- amorphous InGaZnO4 cooled from the melt at 3 K/ps, O atom (neighbours Ga at 1.88 Å (which has 3 O), Ga at 1.88 Å (4 O), Zn at 2.09 Å (4 O); 2.52 Å from the defect) at an O vacancy (charge +1; the missing O was bonded to 2 Ga and 2 Zn; nearest metals Ga at 1.8 Å, Zn at 2.0 Å, Zn at 2.3 Å, Ga at 2.4 Å and Ga at 3.6 Å): LAK on r2SCAN geometries (remark: a learned potential made the glass; this form is never the stable one in HSE06) local s spin magnetization inside the PAW sphere 0.005 electrons, np↑ − np↓ within the atomic PAW sphere 0.050 electrons